Simulation summary

Compound, Symmetry, Method, Result
VNb₂Ta₅, No. 55, DFT (r2SCAN), mean Bader charge on tantalum atoms -0.11 e; mean Bader charge on niobium atoms 0.13 e; mean Bader charge on vanadium atoms 0.27 e
Rh5IrZn4, P4/mmm, DFT (r2SCAN), mean Bader charge on rhodium atoms -0.35 e; mean Bader charge on iridium atoms -0.07 e; mean Bader charge on zinc atoms 0.45 e